Computed values

## LaFeAsO in P4/nmm
r2SCAN shifted to the HSE06 gap results
refractive index at long wavelengths: 3.19
electronic permittivity: 10.3
refractive index at 589 nm: 4.17
birefringence at long wavelengths: 0.736
birefringence at 589 nm: 2.166
onset of direct absorption at 1 per μm: 1.32 eV

## O3SmV in P2_1/c
r2SCAN+U shifted to the HSE06 gap results
refractive index at long wavelengths: 2.19
electronic permittivity: 4.80
refractive index at 589 nm: 2.28
birefringence at long wavelengths: 0.141
birefringence at 589 nm: 0.253
Abbe number: 11